{"formula": "WSSe", "sg": "#164", "case": "2D form, number of layers: 4", "xc": "PBE0@PBE", "IP [eV]": 5.06}